Computed values

Compound & Space group & Functional & Result \\
\hline
Zr6RhAs2 & P-62m & r2SCAN & dNN(Zr–Rh) 2.65 Å; dNN(Zr–As) 2.87 Å \\
Cs3LiMn2Br9 & P-3m1 & r2SCAN+U+rVV10 & dNN(Mn–Br) 2.57 Å; dNN(Li–Br) 2.72 Å; dNN(Cs–Br) 3.73 Å \\
Li3Cr2UTe6 & C2/m & r2SCAN+rVV10 & dNN(Cr–Te) 2.81 Å; dNN(Li–Te) 2.81 Å; dNN(U–Te) 3.06 Å \\
Ni2Ge (dinickel germanide) & Pmmn & r2SCAN & dNN(Ni–Ge) 2.31 Å \\
CsTmZnS3 & Cmcm & r2SCAN+rVV10 & dNN(Zn–S) 2.30 Å; dNN(Tm–S) 2.70 Å; dNN(Cs–S) 3.50 Å \\
La5Ni6Al11 & Cmmm & r2SCAN & dNN(Ni–Al) 2.45 Å; dNN(La–Ni) 2.77 Å; dNN(La–Al) 3.10 Å \\
FrAgPuS3 & Cmcm & r2SCAN+rVV10 & dNN(Ag–S) 2.47 Å; dNN(Pu–S) 2.73 Å; dNN(Fr–S) 3.56 Å \\
Mg6IrAg2 & P-3m1 & r2SCAN & dNN(Mg–Ir) 2.62 Å; dNN(Mg–Ag) 2.76 Å \\
Mn5Si & C2/m & r2SCAN & dNN(Mn–Mn) 2.57 Å; dNN(Mn–Si) 2.58 Å \\
Bi2NiCrO6 & P21/c & r2SCAN+U & dNN(Cr–O) 1.96 Å; dNN(Ni–O) 2.06 Å; dNN(Bi–O) 2.25 Å \\
Ca4IrBi & C2/c & r2SCAN & dNN(Ca–Ir) 2.90 Å; dNN(Ca–Bi) 3.31 Å \\
NiPt2Zn & P4/mmm & r2SCAN & dNN(Ni–Pt) 2.64 Å; dNN(Pt–Zn) 2.64 Å \\